Computed values

orthorhombic SrNiAuZn₂ in #63; AM05 (remark: doubtful); mixing energy relative to SrAu₂Zn₂ and SrNi₂Zn₂ in the I4/mmm structure: -11.61 meV/atom
orthorhombic Sr₂Ni₃AuZn₄ in #38; GGA-PBEsol (remark: doubtful); mixing energy relative to SrAu₂Zn₂ and SrNi₂Zn₂ in the I4/mmm structure: -2.369 meV/atom